Computed values

Formula & Symmetry & Functional & Volume [A^3/atom] \\
\hline
ScTiCu4InGa & P4/mmm & DFT-PBEsol & 15 \\